r²SCAN+rVV10 gives MoSi2N4 [P63/mmc] an average volume per atom of 10.2 Å3/atom.
DFT (PBE) predicts that Li3FeP2 [Pn-3m] has an average volume per atom of 14.8 Å3/atom.